First-principles data

Crystal & Symmetry & Case & Functional & Remark & Result \\
\hline
Li$_6$PtPb$_2$ & P-62m & Sb$_{Pb}$, site fraction 1/6 & GGA-PBEsol & - & density of states within about 0.4 eV of the Fermi energy 0.261 states/eV per atom \\
TaNbCo$_6$ & P4/mmm & Ti$_{Ta}$, site fraction 1/4 & GGA-PBEsol & - & density of states within about 0.4 eV of the Fermi energy 1.096 states/eV per atom \\
WMoGeSi3 & Cm & - & LDA & - & density of states within about 0.4 eV of the Fermi energy 0.157 states/eV per atom \\
CoPdNi & P3m1 & - & GGA-PBEsol & - & density of states within about 0.4 eV of the Fermi energy 1.207 states/eV per atom; near-E$_F$ spin polarization -65.90 %; largest on-site spin moment 1.818 Bohr magnetons \\
Sn$_3$Ge$_5$ & Pmc2$_1$ & As$_{Ge}$ (site 4 of 5), 5% As substitution & r²SCAN & - & density of states within about 0.4 eV of the Fermi energy 0.106 states/eV per atom \\
ThB2C & R-3m & O substituting for B, 1 in 12 & GGA-PBEsol & - & density of states within about 0.4 eV of the Fermi energy 0.283 states/eV per atom \\
NbMoSe$_4$ & P-6m2 & V$_{Mo}^{×}$, cell size N$_{atoms}$ = 24 & GFN1-xTB (tight binding) & doubtful: it relaxed to a cell whose proportions differ from the given one's by over 8% & density of states within about 0.4 eV of the Fermi energy 0.855 states/eV per atom \\
epsilon-dititanium nitride & - & H$_{i}^{×}$, cell size N$_{atoms}$ = 24 & revPBE & - & density of states within about 0.4 eV of the Fermi energy 0.493 states/eV per atom \\
Ta2TiC3 & Immm & - & r²SCAN & - & density of states within about 0.4 eV of the Fermi energy 0.287 states/eV per atom \\
WMoN2 & P3m1 & C substituting for N (next to 1 Mo and 3 W), 1 in 18 & r²SCAN+SOC & - & density of states within about 0.4 eV of the Fermi energy 0.627 states/eV per atom \\
ThWB$_4$ & Cmmm & Mn$_{W}$, site fraction 1/4 & r²SCAN & - & density of states within about 0.4 eV of the Fermi energy 0.261 states/eV per atom; near-E$_F$ spin polarization 23.97 %; net magnetic moment of the simulation cell (spin only) 3.149 Bohr magnetons; largest on-site spin moment 3.146 Bohr magnetons \\
Zr$_3$MoN$_4$ & P-6m2 & - & rSCAN & - & density of states within about 0.4 eV of the Fermi energy 0.509 states/eV per atom \\
Pb$_3$C$_2$Ge & P3m1 & B$_{C}$ (site 2 of 2), 12.5% B substitution & LDA & - & density of states within about 0.4 eV of the Fermi energy 0.135 states/eV per atom \\
MoSiC$_2$ & P-4m2 & - & GGA-PBE & - & density of states within about 0.4 eV of the Fermi energy 0.659 states/eV per atom \\
LiAg$_3$ & P6$_3$/mmc & Cu$_{Li}$, 16.7% Cu substitution & GGA-PBE & doubtful & density of states within about 0.4 eV of the Fermi energy 0.255 states/eV per atom \\
CuRu & P4/mmm & - & GGA-PBEsol & - & density of states within about 0.4 eV of the Fermi energy 1.253 states/eV per atom \\
Mg$_2$PdAg & P4/mmm & Li$_{Ag}$, site fraction 1/8 & vdW-DF2 & - & density of states within about 0.4 eV of the Fermi energy 0.346 states/eV per atom \\
TiMo$_6$ & P-1 & - & r²SCAN & - & density of states within about 0.4 eV of the Fermi energy 0.593 states/eV per atom \\
B2 TiRu & Pm-3m & W substituting for Ti, 1 in 16 & GGA-PBE & - & density of states within about 0.4 eV of the Fermi energy 0.381 states/eV per atom \\
NbWSSe3 & P3m1 & Bi substituting for Se (site 2 of 3), 8.33% Bi & r²SCAN+D3(BJ) & doubtful & density of states within about 0.4 eV of the Fermi energy 0.472 states/eV per atom \\
Ti$_2$RuAl$_3$ & I-4m2 & Ge$_{Al}$ (next to 6 Al and 6 Ti), 16.7% Ge substitution & MS2 & - & density of states within about 0.4 eV of the Fermi energy 0.519 states/eV per atom \\
Ta$_2$VN$_3$ & P3 & v$_{V}^{×}$ (3-fold site), cell size N$_{atoms}$ = 36 & r²SCAN & - & density of states within about 0.4 eV of the Fermi energy 0.240 states/eV per atom \\
WTaO$_4$ & P-42$_1$m & V$_{Ta}^{×}$, cell size N$_{atoms}$ = 24 & revPBE & - & density of states within about 0.4 eV of the Fermi energy 0.364 states/eV per atom \\
HfNbCN & P4/mmm & - & GGA-PBE & - & density of states within about 0.4 eV of the Fermi energy 0.365 states/eV per atom \\